| formula | space group | system | method | remark | result |
|---|---|---|---|---|---|
| monoclinic HfO2 | P21/c | S on O's site next to W on Hf's site, charge -1, spin 3/2, on the O site with 3 Hf at a mean 2.08 Å, about C1 symmetry, nucleus: O with 1 W at 2.08 Å and 3 Hf at 2.08 to 2.19 Å, 2.08 Å from the atom with the most spin | DD-PBE0 on HSE06 geometries | - | isotropic part of the ¹⁷O hyperfine tensor -0.84 MHz; anisotropic ¹⁷O hyperfine coupling constant b (A∥ = a + 2b) 1.86 MHz; electric quadrupole interaction constant eQV_zz/h of O-17 -1.37 MHz; atomic spin population (Voronoi partitioning) 0.112 electrons |
| beta-Ga2O3 | C2/m | In on Ga's site next to Li on Ga's site, charge -1, spin 1/2, on the Ga site with 4 O at a mean 1.84 Å and the Ga site with 6 O at a mean 2.00 Å, about C1 symmetry, nucleus: O with 1 Ga at 1.98 Å, 1 Li at 2.00 Å and 1 In at 2.17 Å, with the most spin | r2SCAN on HSE06 geometries | in a test radical the isotropic part was over 25% off the all-electron value | isotropic part of the ¹⁷O hyperfine tensor -91.1 MHz; anisotropic ¹⁷O hyperfine coupling constant b (A∥ = a + 2b) -118 MHz |
| hexagonal La2O3 | No. 164 | La-site Al adjacent to an O interstitial, charge +1, spin 1/2, about C1 symmetry, nucleus: O with 4 La at 2.36 to 2.41 Å and 1 O at 2.71 Å, 2.71 Å from the atom with the most spin | r2SCAN on HSE06 geometries | in a test radical the isotropic part was over 25% off the all-electron value | isotropic part of the ¹⁷O hyperfine tensor -8.95 MHz; anisotropic ¹⁷O hyperfine coupling constant b (A∥ = a + 2b) -7.62 MHz |
| ordered Hf0.5Zr0.5O2 | No. 7 | Hf-site Mg adjacent to Hf-site W, polar orthorhombic phase, Hf and Zr in alternate (001) planes, charge -1, spin 1/2, about C1 symmetry, nucleus: O with 1 W at 2.06 Å, 2 Zr at 2.17 to 2.30 Å and 1 Hf at 2.29 Å, 2.06 Å from the atom with the most spin | r2SCAN on HSE06 geometries | in a test radical the isotropic part was over 25% off the all-electron value | isotropic part of the ¹⁷O hyperfine tensor -3.75 MHz; anisotropic ¹⁷O hyperfine coupling constant b (A∥ = a + 2b) -4.77 MHz |
| MgO | Fm-3m | Ga on Mg's site next to Ti on Mg's site, charge 0, spin 1/2, about C2v symmetry, nucleus: O with 5 Mg at 2.10 to 2.14 Å and 1 Ti at 2.11 Å, 2.11 Å from the atom with the most spin, mean of 2 alike | DD-PBE0 on HSE06 geometries | this charge is never the stable one | isotropic part of the ¹⁷O hyperfine tensor -1.06 MHz; anisotropic ¹⁷O hyperfine coupling constant b (A∥ = a + 2b) -4.21 MHz; electric quadrupole interaction constant eQV_zz/h of O-17 1.06 MHz; atomic spin population (Voronoi partitioning) 0.029 electrons |
| rutile TiO2 | - | Ti-site Tc, charge -1, spin 1, about D2h symmetry, nucleus: O with 3 Ti at 1.92 to 2.02 Å, 3.5 Å from the atom with the most spin, mean of 4 alike | DD-PBE0 on HSE06 geometries | - | isotropic part of the ¹⁷O hyperfine tensor 0.45 MHz; anisotropic ¹⁷O hyperfine coupling constant b (A∥ = a + 2b) -0.14 MHz; electric quadrupole interaction constant eQV_zz/h of O-17 1.54 MHz; atomic spin population (Voronoi partitioning) -0.001 electrons |
| α-Al2O3 | No. 167 | Al-site Y adjacent to Al-site Zr, charge 0, spin 1/2, about C3 symmetry, nucleus: O with 3 Al at 1.81 to 1.96 Å and 1 Y at 2.08 Å, 4.07 Å from the atom with the most spin, mean of 3 alike | HSE | - | isotropic part of the ¹⁷O hyperfine tensor -1.52 MHz; anisotropic ¹⁷O hyperfine coupling constant b (A∥ = a + 2b) -0.65 MHz; electric quadrupole interaction constant eQV_zz/h of O-17 3.30 MHz; EFG asymmetry parameter η 0.75; atomic spin population (Voronoi partitioning) 0.005 electrons; net p-electron spin within the atom's projector augmented-wave sphere 0.002 electrons |
| monoclinic ZrO2 | P21/c | Ga on Zr's site next to Si on Zr's site, charge 0, spin 1/2, about C1 symmetry, nucleus: O with 1 Si at 1.66 Å and 2 Zr at 2.22 to 2.80 Å, 2.13 Å from the atom with the most spin | HSE | a lower, rearranged state exists | isotropic part of the ¹⁷O hyperfine tensor -73.0 MHz; anisotropic ¹⁷O hyperfine coupling constant b (A∥ = a + 2b) -62.8 MHz; electric quadrupole interaction constant eQV_zz/h of O-17 5.83 MHz; EFG asymmetry parameter η 0.40; atomic spin population (Voronoi partitioning) 0.376 electrons; s-projected spin magnetization within the atom's PAW sphere 0.011 electrons |
| alpha-quartz SiO2 | No. 154 | Si-site Pb, charge -1, spin 1/2, about C1 symmetry, nucleus: O with 1 Si at 1.57 Å and 1 Pb at 2.11 Å, 2.11 Å from the atom with the most spin | r2SCAN on HSE06 geometries | in a test radical the isotropic part was over 25% off the all-electron value | isotropic part of the ¹⁷O hyperfine tensor -64.8 MHz; anisotropic ¹⁷O hyperfine coupling constant b (A∥ = a + 2b) -9.82 MHz |
| alpha-quartz GeO2 | - | O-site F adjacent to an O monovacancy, charge 0, spin 1/2, about C1 symmetry, nucleus: O with 2 Ge at 1.74 to 1.78 Å, 4.13 Å from the atom with the most spin | HSE | this charge is never the stable one | isotropic part of the ¹⁷O hyperfine tensor -58.2 MHz; anisotropic ¹⁷O hyperfine coupling constant b (A∥ = a + 2b) -12.0 MHz; electric quadrupole interaction constant eQV_zz/h of O-17 -7.19 MHz; EFG asymmetry parameter η 0.51; atomic spin population (Voronoi partitioning) 0.070 electrons; s-projected spin magnetization within the atom's PAW sphere 0.007 electrons |
| cubic Y2O3 | Ia-3 | F on O's site next to a vacancy of Y, charge -1, spin 1/2, on the Y site with 6 O at a mean 2.28 Å, about C1 symmetry, nucleus: O with 4 Y at 2.27 to 2.37 Å, 2.76 Å from the atom with the most spin | DD-PBE0 on HSE06 geometries | this charge is never the stable one | isotropic part of the ¹⁷O hyperfine tensor -5.96 MHz; anisotropic ¹⁷O hyperfine coupling constant b (A∥ = a + 2b) -6.87 MHz; electric quadrupole interaction constant eQV_zz/h of O-17 -0.54 MHz; atomic spin population (Voronoi partitioning) 0.037 electrons |
| HfSiO4 | No. 141 | O-site N adjacent to O-site N, charge +1, spin 1/2, about C1 symmetry, nucleus: O with 1 Si at 1.62 Å and 2 Hf at 2.07 to 2.40 Å, 2.62 Å from the atom with the most spin | r2SCAN on HSE06 geometries | a lower, rearranged state exists; in a test radical the isotropic part was over 25% off the all-electron value | isotropic part of the ¹⁷O hyperfine tensor -1.69 MHz; anisotropic ¹⁷O hyperfine coupling constant b (A∥ = a + 2b) -5.50 MHz |
| bixbyite In2O3 | Ia-3 | Ga on In's site next to N on O's site, charge 0, spin 1/2, on the In site with 6 O at a mean 2.19 Å, about C1 symmetry, nucleus: O with 4 In at 2.15 to 2.22 Å, 2.88 Å from the atom with the most spin | HSE | - | isotropic part of the ¹⁷O hyperfine tensor -8.09 MHz; anisotropic ¹⁷O hyperfine coupling constant b (A∥ = a + 2b) -5.19 MHz; electric quadrupole interaction constant eQV_zz/h of O-17 1.16 MHz; EFG asymmetry parameter η 0.12; atomic spin population (Voronoi partitioning) 0.028 electrons; s-projected spin magnetization within the atom's PAW sphere 0.001 electrons |